Simulation summary

gaseous NiCl2(C2H4) (name: dichloro(ethylene)nickel) was studied in B2GP-PLYP-D3(BJ)//ωB97X-D3(BJ) (remark: not checked against measurements), where its vertical electron affinity equals 2.98 eV. Within B2GP-PLYP-D3(BJ)//ωB97X-D3(BJ), gaseous InMeI2 (name: diiodo(methyl)indium) (remark: not checked against measurements; probably a little low, as the bonds to iodine come out too short) is found to have a vertical electron affinity of 0.31 eV and an anion vertical detachment energy of 2.49 eV. gaseous LuI (name: lutetium monoiodide) was studied in CCSD(T)//ωB97X-D3(BJ) (remark: not checked against measurements; includes a large, rough spin-orbit shift; probably a little low, as the bonds to iodine come out too short), where its vertical electron affinity equals 0.40 eV. Within ωB97M-V//ωB97X-D3(BJ), gaseous SiBr3I (name: tribromoiodosilane) (remark: not checked against measurements) is found to have a vertical electron affinity of 0.27 eV, an adiabatic electron affinity of 1.45 eV and an anion vertical detachment energy of 2.84 eV. gaseous OsO4 (name: osmium tetroxide) was studied in B2GP-PLYP-D3(BJ)//ωB97X-D3(BJ) (remark: not checked against measurements), where its vertical electron affinity equals 1.27 eV, its adiabatic electron affinity equals 1.90 eV and its anion vertical detachment energy equals 1.88 eV. gaseous FeI (name: iron monoiodide) was studied in ωB97M-V//ωB97X-D3(BJ) (remark: not checked against measurements; a ground state's spin is unsure; probably a little low, as the bonds to iodine come out too short), where its vertical electron affinity equals 1.85 eV. Within B2GP-PLYP-D3(BJ)//ωB97X-D3(BJ), gaseous VCp (name: (cyclopentadienyl)vanadium) (remark: not checked against measurements) is found to have a vertical electron affinity of 0.18 eV. Within r²SCAN-D4//ωB97X-D3(BJ), gaseous MoMe(CO) (name: carbonyl(methyl)molybdenum) (remark: not checked against measurements; an electronic state is unsure) is found to have a vertical electron affinity of 0.69 eV. gaseous LuI2 (name: lutetium diiodide) was studied in B2GP-PLYP-D3(BJ)//ωB97X-D3(BJ) (remark: not checked against measurements; probably a little low, as the bonds to iodine come out too short), where its vertical electron affinity equals 1.62 eV and its anion vertical detachment energy equals 1.86 eV. Within r²SCAN-D4//ωB97X-D3(BJ), gaseous TaS (name: tantalum monosulfide) (remark: not checked against measurements; includes a large, rough spin-orbit shift; a ground state's spin is unsure) is found to have a vertical electron affinity of 1.28 eV and an adiabatic electron affinity of 1.37 eV. Within ωB97M-V//ωB97X-D3(BJ), gaseous TiHCl (name: chlorohydridotitanium) (remark: not checked against measurements; spin-contaminated) is found to have a vertical electron affinity of 0.83 eV. gaseous TaCl(NMe2) (name: chloro(dimethylamido)tantalum) was studied in B2GP-PLYP-D3(BJ)//ωB97X-D3(BJ) (remark: not checked against measurements; a ground state's spin is unsure; spin-contaminated), where its vertical electron affinity equals 0.56 eV. Within ωB97M-V//ωB97X-D3(BJ), gaseous RhI2 (name: rhodium diiodide) (remark: not checked against measurements; a ground state's spin is unsure; probably a little low, as the bonds to iodine come out too short) is found to have a vertical electron affinity of 3.60 eV. gaseous Ru(allyl)I(CO) (name: (allyl)(carbonyl)iodoruthenium) was studied in PBE0-D3(BJ)//ωB97X-D3(BJ) (remark: not checked against measurements; probably a little low, as the bonds to iodine come out too short), where its vertical electron affinity equals 0.96 eV and its anion vertical detachment energy equals 2.81 eV. gaseous MoI4 (name: molybdenum tetraiodide) was studied in PBE0-D3(BJ)//ωB97X-D3(BJ) (remark: not checked against measurements; probably a little low, as the bonds to iodine come out too short), where its vertical electron affinity equals 2.40 eV and its anion vertical detachment energy equals 3.29 eV. Within ωB97M-V//ωB97X-D3(BJ), gaseous IrO2I2 (name: diiododioxoiridium) (remark: not checked against measurements; probably a little low, as the bonds to iodine come out too short) is found to have a vertical electron affinity of 3.10 eV and an anion vertical detachment energy of 4.84 eV.